Calculated properties

We ran r2SCAN+rVV10 on an isolated Ti adatom on Ir(111) (remark: this method missed its lab check on metal adatoms) and found that its E_ads (vs. isolated atom, negative = bound) is -6.432 eV.

We ran PBEsol on a single Mo adatom on Mo(110) with Pt in a quarter of its top layer (remark: the same calculation in r2SCAN+rVV10 missed its lab check on metal adatoms; the added element's arrangement is assumed) and found that its E_ads (vs. isolated atom, negative = bound) is -6.067 eV.

We ran r2SCAN+rVV10 on one Co atom adsorbed on the Ru(0001) slab with an applied equibiaxial tensile strain of 1.5% (remark: this method missed its lab check on metal adatoms) and found that its E_ads (vs. isolated atom, negative = bound) is -4.111 eV.

When a single Hf adatom on Hf(0001) is calculated with RPBE (remark: the same calculation in r2SCAN+rVV10 missed its lab check on metal adatoms; the slab's magnetism may be an artefact), the E_ads (vs. isolated atom, negative = bound) is -4.487 eV.

When an isolated Mo adatom on W(211) is calculated with PBEsol (remark: the same calculation in r2SCAN+rVV10 missed its lab check on metal adatoms), the E_ads (vs. isolated atom, negative = bound) is -6.675 eV.

We ran rev-vdW-DF2 on a single Co adatom on monolayer h-BN (remark: the same calculation in r2SCAN+rVV10 missed its lab check on metal adatoms) and found that its E_ads (vs. isolated atom, negative = bound) is -0.565 eV.

When a single Pt adatom on bare α-Al2O3(0001) is calculated with r2SCAN+rVV10 (remark: this method missed its lab check on metal adatoms), the E_ads (vs. isolated atom, negative = bound) is -2.445 eV.

When a single Pd_ad on bare, dimerized Si(100) (buckled, p(2×2)) is calculated with PBEsol (remark: the same calculation in r2SCAN+rVV10 missed its lab check on metal adatoms), the E_ads (vs. isolated atom, negative = bound) is -4.611 eV.

When an isolated Cu adatom on a 1T-HfS2 monolayer is calculated with r2SCAN+rVV10 (remark: this method missed its lab check on metal adatoms; may depend on the cell and k-mesh), the E_ads (vs. isolated atom, negative = bound) is -2.921 eV.

When an isolated Ag adatom on the bare AlN(10-10) surface is calculated with PBEsol (remark: the same calculation in r2SCAN+rVV10 missed its lab check on metal adatoms), the E_ads (vs. isolated atom, negative = bound) is -1.577 eV.

We ran r2SCAN+rVV10 on an isolated Ru adatom on Cu(110) (remark: this method missed its lab check on metal adatoms; the adatom is metastable, as it's lower once it enters or rearranges the surface) and found that its E_ads (vs. isolated atom, negative = bound) is -4.434 eV.

When a single cobalt adatom on the (111) surface of TiN with a full monolayer of oxygen where the next nitrogen layer would be is calculated with rev-vdW-DF2 (remark: the same calculation in r2SCAN+rVV10 missed its lab check on metal adatoms; an idealized termination), the E_ads (vs. isolated atom, negative = bound) is -2.845 eV.